DFT results

orthorhombic AgAu2Cu5 (space group Cmmm, orthorhombic)
functional: EAM (force field)
transverse wave speed cT in a polycrystalline solid: 1.376 km/s
θD from elastic constants: 192.7 K

tetragonal Rb2CdF4 (space group I4/mmm, tetragonal), (001) in-plane biaxial strain of +1.6%
functional: r2SCAN+D3(BJ)-ATM
total energy per atom referenced to zero strain: 2.614 meV per atom
direction-averaged in-plane stress σip (positive for tension): 1.312 GPa

hexagonal AuBeAs (space group P63mc, hexagonal)
functional: BEEF-vdW
lowest zone-center optical phonon frequency (negative if imaginary): 46.56 cm-1

cubic CsRbTe (space group F-43m, cubic)
functional: LDA
calculated direct gap Eg,dir: 2.216 eV

orthorhombic aluminum tetraoxycarbide (Al4CO4) (space group Cmc21, orthorhombic), uniaxially strained by +1% along [010]
functional: GGA-PBEsol
total energy per atom referenced to zero strain: 0.459 meV per atom
uniaxial stress σ (positive in tension): 1.185 GPa

rhombohedral K3RbBeP2 (space group R3m, rhombohedral)
functional: r²SCAN
highest zone-center phonon frequency of the computed cell: 867.9 cm-1
mixing enthalpy with respect to R-3m Rb4BeP2 and R-3m K4BeP2: 6.085 meV per atom

triclinic CdGaAlSe3Te (space group P1, triclinic), using the CdInAlSe3Te cell parameters
functional: GW (G0W0@r2SCAN)
calculated energy band gap: 2.72 eV

MgZn3Se2Te2 (space group Amm2)
functional: PET-OMAD-S (machine-learned potential)
B0: 50 GPa

hexagonal VFeP (space group P63/mmc, hexagonal)
functional: r²SCAN
formation energy: -0.34 eV/atom

orthorhombic Ta5Au (space group Cmmm, orthorhombic)
functional: EAM (force field)
remark: doubtful: it relaxed to a cell whose proportions differ from the given one's by over 8%
average volume per atom: 18.3 A^3/atom

Ta2Zr2GeSi (space group P4mm)
functional: r²SCAN
average volume per atom: 17.9 A^3/atom

Zn7Se6Te (space group Imm2)
functional: PET-OMAD-S (machine-learned potential)
formation energy: -0.63 eV/atom

tetragonal TiPt6Pd (space group P4/mmm, tetragonal), (001) in-plane biaxial strain of -1%
functional: r²SCAN
density of states within about 0.2 eV of the Fermi energy: 0.848 states/eV per atom
total energy per atom referenced to zero strain: 2.742 meV per atom
direction-averaged in-plane stress σip (positive for tension): -3.069 GPa

AlW4 (space group I4/m)
functional: r²SCAN
calculated energy band gap: 0.00 eV

rhombohedral In4Si3GeO14 (space group R-3m, rhombohedral)
functional: GGA-PBEsol
B0: 233 GPa

MgCd3O4 (space group P-43m), +1.5% uniaxial strain along [110]
functional: HSE12
calculated energy band gap: 2.23 eV